Calculated properties

Formula	Symmetry	Case	Theory	Remark	Result
dissociation of adsorbed Al(N(CH3)2)3I into adsorbed Al(N(CH3)2)2I and adsorbed N(CH3)2 on Al-terminated D0₂₃-ZrAl3(110)	-	-	r2SCAN+rVV10//rev-vdW-DF2	the same calculation in rev-vdW-DF2 missed its lab check	E_TS − E_IS, with the adsorbed reactant as initial state 0.39 eV
short-circuited TiN(111)/Pca2_1-ZrO2(001)/TiN(111) heterostructure with each electrode terminated by its Ti plane	-	10 cation planes thick, rock-salt TiN strained to fit the film, abrupt single-domain model, polarization counted from cubic fluorite, at the interface that the polarization points toward	r2SCAN+rVV10	not checked against measurements; the film reconstructed here	d_int (last cation plane of the film to first plane of the electrode) 2.60 angstrom; electrode rumpling (first atomic layer) 0.28 angstrom; net Bader charge on the half of the electrode adjacent to the interface 5.72 e/nm²; mean O Bader charge (outermost O sites of the film) -1.42 e; maximum height of the film's O atoms above its outermost cation plane 1.52 angstrom
clean GaN(10-10) with adsorbed XeF2	-	coverage 1.01 per nm², reacted: split into Xe (unbound) and 2 × F (on Ga), 2 Xe-F bonds opened	HSE06-D3//r2SCAN+rVV10	not checked against measurements; other products may be lower	ΔE_ads, reactive, from the gas phase (exothermic < 0) -5.26 eV
amorphous Ga-Zn oxide (Ga:Zn = 1:1)	-	O atom (bonded to 1 Ga and 2 Zn at 1.80 to 1.93 Å), defect-free, quenched sample 5	LAK on r2SCAN geometries	such values missed their lab check; a learned potential made the glass	oxygen-17 quadrupolar coupling C_Q 5.02 MHz
α-Al2O3	R-3c, No. 167	Cl_O–Y_Al complex, charge 0, spin 1/2, about C1 symmetry, nucleus: O with 3 Al at 1.79 to 1.90 Å and 1 Y at 2.09 Å, 2.09 Å from the atom with the most spin	HSE06	this charge is never the stable one	¹⁷O HFC principal value A_ii (lowest in magnitude) 4.30 MHz; ¹⁷O HFC principal value A_ii (second largest in magnitude) 4.76 MHz; ¹⁷O principal hyperfine coupling constant (largest in magnitude) -8.28 MHz; core correction A_1c to the ¹⁷O Fermi-contact hyperfine coupling 2.24 MHz
cristobalite-like GeSe2	I-42d, No. 122	point defect Sr_Ge	G0W0 from r2SCAN + r2SCAN+rVV10 relaxation energies	not converged with the cell's size; not checked against measurements	(0/-2) CTL above the VBM 1.49 eV
In-Ga-O in the amorphous phase (In:Ga at. ratio 2:1)	-	In atom (with a share of the trapped electrons; neighbours O at 2.14, 2.19, 2.30, 2.31 and 2.33 Å; nearest metal Ga at 2.73 Å; 1.95 Å from the defect) at an O vacancy holding one H (charge -1; as H on metal; the missing O was bonded to 2 In and 1 Ga; nearest metals Ga at 1.6 Å, In at 1.9 Å, In at 2.4 Å, In at 3.1 Å and Ga at 3.1 Å)	r2SCAN	not checked against measurements; a learned potential made the glass; metals trap two of the electrons, and in HSE06 such forms are almost never as stable as charge +1; without the cell's charged background, about 0.2 eV higher per unit of positive charge; with the core hole its sign may differ	In 1s binding energy shift without final-state effects, relative to the In average in the defect-free film 0.08 eV; ΔE_B(In 1s, initial state) with respect to the same site in the defect-free cell 0.23 eV
(111) face of bare iridium	-	ordered monolayer of the carboxylic acid C8H8O2 (R-COOH → RCOO* + ½ H2, R = benzyl), 4.49 molecules per nm², 2 per cell	rev-vdW-DF2	not checked against measurements; a thicker slab probably binds a little more strongly	SAM formation energy per molecule vs the unfunctionalized surface and gas-phase precursor (negative if exothermic) -1.12 eV; SAM formation energy per area vs the unfunctionalized surface and gas-phase precursor (favorable when negative) -5.0 eV/nm²
Sn_6/ZrN(100) (clean surface)	-	unreacted with the surface	RPBE	the same calculation in r2SCAN+rVV10 missed its lab check; the program warned about an electronic state; the flat form isn't level	energy change on going from the flat-lying to the heaped or upright form 0.30 eV
free-standing (001) slab of polar orthorhombic (Pca21) HfO2 with 6 cation layers	-	polar axis c, 1×2 cell, with 2 × (OH⁻ added on the positive face and H⁺ added on the negative face), doped with 2 N for O and 1 O vacancy per 52 Å² cell, dopants in the outermost cation layer at the polarization's positive face	r2SCAN+rVV10	not checked against measurements; includes a lasting rearrangement of the host; sensitive to the arrangement of H	change in vacuum-level offset upon doping (positive-polarization face minus negative-polarization face) 0.16 eV
OH-terminated α-cristobalite SiO2(101), 4.9 single SiOH/nm²	-	reaction O-H* + Cr(acac)3 → O-Cr(acac)2* + Hacac (first ligand exchange), 1.63 nm² cell	rev-vdW-DF2//r2SCAN+rVV10	r2SCAN+rVV10 missed its lab check on barriers; a structure isn't fully relaxed; the saddle may be that of another motion	energy of the transition state above the separated reactants -0.03 eV
a-In–Ga–Zn–O with cation ratio In:Ga:Zn = 1:3:6	-	Zn atom (bonded to 4 O at 1.84 to 2.24 Å), defect-free, quenched sample 8	r2SCAN with semicore states	such values missed their lab check; a learned potential made the glass	⁶⁷Zn quadrupolar coupling constant C_Q -39.1 MHz